First-principles data

Q: What does ωB97M-V//ωB97X-D3(BJ) give for gaseous VEt2(OH) (name: diethyl(hydroxo)vanadium) (remark: not checked against measurements)?
A: The EA_ad (rearranged anion structure) is 0.86 eV.

Q: What does r2SCAN with HSE06 band edges give for Ge on Zr's site in ZrSiO4 (I41/amd) (in the growth that favours it most, with chemical potentials relative to the elements of -3.25 eV for Ge and -9.29 eV for Zr) (remark: not checked against measurements)?
A: The ΔEf(q = +2) with the Fermi energy at the VBM is 1.91 eV, the ΔEf(q = 0) with the Fermi energy at the VBM is 2.90 eV, the ΔEf(q = -1) with the Fermi energy at the VBM is 6.86 eV, the ΔEf(q = -2) with the Fermi energy at the VBM is 10.64 eV and the E_form (EF at midgap) is 2.90 eV.

Task: estimate the LDA on r2SCAN+rVV10 geometries result for the Pt(111)/w-Al0.67Sc0.33N(0001)/Pt(111) capacitor in short circuit (8 cation planes thick, ordered alloy with zigzag chains of the rarer cation, fcc Pt strained to fit the film, abrupt single-domain model, with 1 N removed and 1 O added for each outermost cation at its top interface, polarized away from the top interface) (remark: not checked against measurements).
Answer: change in electron barrier height at the top interface relative to the stoichiometric interface -0.04 eV

Q: What does r2SCAN with half a core hole give for an O atom (of a hydroxyl; neighbours Ga at 1.87 Å (which has 5 O), Zn at 2.05 Å (4 O); H at 1.022 Å; 1.02 Å from the defect) at interstitial H (charge +1; as a hydroxyl; nearest metals Ga at 2.4 Å, Ga at 2.5 Å, Zn at 2.6 Å, Zn at 2.7 Å and Ga at 2.9 Å) in amorphous In-Ga-Zn oxide (In:Ga:Zn = 1:3:6) (1 eV broadening, energy scale calibrated to ZnO's measured peak) (remark: such values missed their lab check; a learned potential made the glass)?
A: The O K-edge onset energy (σ = 0.25 Mb) is 533.27 eV, the O K-edge XAS centroid (528–548 eV) is 540.51 eV, the E_peak (O K-edge XAS, peak 1 of 3) is 534.9 eV, the energy of the 2nd of 3 maxima in the oxygen K-edge X-ray absorption spectrum is 536.8 eV and the E_peak (O K-edge absorption, peak 3 of 3) is 541.8 eV.

Task: estimate the DFT-r2SCAN result for an O atom (bonded to 1 Ga and 2 Zn; 2.90 Å from the defect) at an O vacancy (charge 0; the missing O was bonded to 2 Ga and 1 Zn; nearest metals Ga at 1.3 Å, Ga at 1.5 Å, Zn at 2.6 Å, Zn at 3.1 Å and Zn at 3.1 Å) in amorphous gallium zinc oxide with an atomic Ga:Zn ratio of 1:5 (remark: such values missed their lab check; a learned potential made the glass).
Answer: ¹⁷O quadrupole coupling C_Q (eQV_zz/h) 3.94 MHz and asymmetry ηQ of the quadrupole coupling tensor 0.62

Q: What does DFT-PBEsol give for the band of the antisymmetric Ga-F stretch of F bonded to two Ga (4 modes per cell) on fluorinated β-Ga2O3(010), with 2.9 terminal F and 8.7 bridging F per nm² (1.4 nm² supercell) (remark: not checked against measurements; rough, from few k-points)?
A: The in-plane IR intensity per cell (x + y) is 420 km/mol.

Q: What does r2SCAN with half a core hole give for an O atom (neighbours Ga at 1.82 Å (which has 4 O), In at 2.07 Å (5 O), In at 2.09 Å (6 O)) in amorphous indium gallium oxide with an atomic In:Ga ratio of 1:1 (defect-free, melt-quenched sample 7, broadened by 1 eV, energy scale aligned to the experimental peak of ZnO) (remark: such values missed their lab check; a learned potential made the glass)?
A: The O K-edge onset energy (σ = 0.25 Mb) is 532.05 eV, the O K-edge XAS centroid (528–548 eV) is 539.02 eV, the E_peak (O K-edge XAS, peak 1 of 4) is 533.7 eV, the energy of the 2nd of 4 maxima in the oxygen K-edge X-ray absorption spectrum is 538.3 eV, the E_peak (O K-edge absorption, peak 3 of 4) is 544.7 eV and the energy position of peak 4 of 4 in the O K-edge X-ray absorption near-edge structure is 547.0 eV.

Task: estimate the DFT-PBEsol result for Ag solute substituting for Ta at the edge dislocation with Burgers vector 1/2⟨111⟩ in Ta (Im-3m) (Burgers vector b = 1/2⟨111⟩, ξ = ⟨112⟩, glide on (110), linear defect density of 1 per 8.0 Å).
Answer: Ag nearest-neighbour distance in bulk 2.88 Å and Löwdin charge of Ag in the bulk 0.66 e

Q: What does HSE06 on r2SCAN geometries give for an O atom (bonded to 3 In and 1 Ga at 1.92 to 2.49 Å) in amorphous indium gallium oxide with an atomic In:Ga ratio of 3:1 (pristine structure from quench run 8) (remark: such values missed their lab check; a learned potential made the glass)?
A: The ¹⁷O quadrupole coupling C_Q (eQV_zz/h) is 2.89 MHz.

Q: What does DFT-r2SCAN give for the Ga_Si substitutional defect near the amorphous SiO2–amorphous InGaZnO4 interface, model 2 (interface 1, depth 2.8 Å into a-SiO2, 4 oxygen neighbors) (remark: one site in one model; shallow levels aren't counted; a charge that is stable in HSE06 wasn't tried in r2SCAN)?
A: The q for E_VBM ≤ EF ≤ E_CBM in a-InGaZnO4 is -1 e.

Q: What does rev-vdW-DF2 give for the band of the antisymmetric C-H stretch of CH3 bonded to C (the 3rd highest in wavenumber of 3 such; one mode per cell) at the reacting site after the step ZnEt2 → ZnEt* + Et* on bare Mo(110) surface (1.1 nm² supercell) (remark: such values missed their lab check in r2SCAN+rVV10; the product may have lower forms)?
A: The harmonic wavenumber is 2939 cm^-1.

Q: What does DFT-r2SCAN give for an O vacancy near the interface of nitrided SiO2 on 4H-SiC(11-20) (2.0 Å into the amorphous SiO2 from interface 1, at a site bonded to 2 Si) (remark: one site in one model; shallow levels aren't counted)?
A: The equilibrium defect charge for any Fermi-level position in the band gap of 4H-SiC is 0.00 e.